Calculated properties

| formula | space group | method | formation energy [eV/atom] |
|---|---|---|---|
| orthorhombic Ba3Ir3In | Cmcm | DFT-r2SCAN | -0.31 |
| tetragonal In5Al | I4/mcm | DFT-r2SCAN | 0.06 |
| tetragonal In2SeS2 | I4_1md | r2SCAN+rVV10 | -0.67 |
| Bi2FeInO6 | R3 | r2SCAN+U | -1.56 |